r²SCAN+rVV10 predicts that HNbO6W in P1, no. 1 has a theoretical least direct gap of 2.88 eV.